First-principles data

We ran r²SCAN on Mn4FeIr [P4/mmm, #123] and found that its formation enthalpy is -0.2 eV/atom.
When ScAsO4·H2O [C2/c, #15] is calculated with r2SCAN+rVV10, the formation enthalpy is -2.0 eV/atom.
We ran r2SCAN+U+rVV10 on CaMnCl4 [I41/a, #88] and found that its calculated smallest direct band-gap energy Eg,dir is 4.94 eV.
When BaPaNbO6 [P-6c2, #188] is calculated with r²SCAN, the magnetic moment per atom is 0.0 μ_B/atom.
When RbBi2F7 [Cmmm, #65] is calculated with r²SCAN, the crystallographic density Dx is 5.54 g/cm³, the energy above the convex hull of competing phases is 41 meV/atom and the energy of cohesion is 3.83 eV/atom.
When LuBiWO6 [P21, #4] is calculated with HSE, the formation enthalpy is -2.3 eV/atom.
When sodium hexafluorostannate(IV) [P42/mnm, #136] is calculated with r²SCAN, the G is 17.8 GPa and the modulus of elasticity is 47 GPa.
When Cs3VSe4 [P21/m, #11] is calculated with GGA-PBE, the formation enthalpy is -1.1 eV/atom.
When NaNi3BAs [P6/mmm, #191] is calculated with r²SCAN, the crystallographic density Dx is 6.22 g/cm³, the energy above the convex hull of competing phases is 101 meV/atom, the energy of cohesion is 4.28 eV/atom and the density of states at the Fermi level is 0.13 per eV per atom.
When KMo2F6 [I4/mmm, #139] is calculated with r2SCAN+U, the formation enthalpy is -2.6 eV/atom.
When Li8IrO6 [R-3, #148] is calculated with r²SCAN, the formation enthalpy is -1.8 eV/atom.
When Ta3S4 [P-3m1, #164] is calculated with r2SCAN+rVV10, the V/N is 17 Å3/atom.
We ran r2SCAN+rVV10 on K2PdBi2 [Cmmm, #65] and found that its formation enthalpy is -0.4 eV/atom.
When Y2Co2GeC [Immm] is calculated with r²SCAN, the V/N is 17 Å3/atom.
We ran the Bethe-Salpeter equation (on r2SCAN's bands) on RbBiHf2O6 [R3, #146] and found that its S1 exciton binding energy (BSE) is 0.498 eV, its energy separation from S1 to the first bright excitonic state is 0.000 meV, its first bright exciton's total oscillator strength is 1.18 per nm³, its oscillator strength of the first bright exciton along its strongest polarization direction is 1.8 per nm³ and its exciton singlet–triplet splitting is 202.8 meV.
We ran r²SCAN on EuAg5 [P6/mmm, #191] and found that its maximum atomic magnetic moment μ_max is 6.90 μ_B, its saturation magnetisation μ_0M_s is 0.67 T, its abs(P(EF)) is 33 % and its FM stabilisation energy against the most favourable competing order is 11 meV per magnetic atom.